DFT results

Formula	Case	Method	Remark	Result
gaseous Ir(SiH3)(CO)	name: carbonyl(silyl)iridium	ωB97X-D3(BJ)	-	Hirshfeld charge on Ir 0.06 e; Hirshfeld partial charge on the silyl ligand -0.02 e; Hirshfeld partial charge on the carbonyl (CO) ligand -0.04 e
gaseous IrMeF3	name: trifluoro(methyl)iridium	ωB97X-D3(BJ)	a ground state's spin is unsure	Hirshfeld charge on Ir 0.60 e; Hirshfeld charge of the methyl ligand 0.00 e; minimum Hirshfeld charge on a single F atom -0.24 e; highest Hirshfeld charge on any F atom -0.18 e; Hirshfeld N_α − N_β for the Ir atom 2.16; Hirshfeld spin population on the methyl ligand 0.15